Formula	Case	Theory	Remark	Harmonic frequency [1/cm]
(101) surface of α-cristobalite SiO₂ with 4.9 Q³ silanols/nm²	band of the O-H stretch of weakly hydrogen-bonded OH bonded to Si (one mode per cell) at the reacting site before the step Ta-O-H* + HfCl4 → Ta-O-HfCl3* + HCl (earlier: TaCl5 binds at O-H and loses Cl as HCl, then H2O replaces the grafted group's Cl with OH, releasing HCl (four times)), simulation cell of 1.6 nm²	rev-vdW-DF2	such values missed their lab check in r2SCAN+rVV10	3531
hydroxylated (111) surface of bixbyite In₂O₃ with a bridging OH density of 3.4 nm⁻²	band of the antisymmetric Si-C stretch of CH3 bonded to Si (mixed with the rock of CH3 bonded to Si; one mode per cell) at the reacting site after the step O-H* + SiMe3(NMe2) → O-SiMe3* + HNMe2, simulation cell of 1.8 nm²	DFT-PBEsol	such values missed their lab check in r2SCAN+rVV10; the product may have lower forms	663